Compound, Case, Theory, Remark, Shortest bond from adsorbate S to surface Hf [Å], Shortest bond from adsorbate S to surface O [Å]
"atomic S adsorbed on hydroxylated monoclinic HfO2(-111), with 2.3 terminal OH and 2.3 bridging OH per nm²", coverage 0.76 per nm², r²SCAN+rVV10, a bond of the surface opens, 2.59, 1.73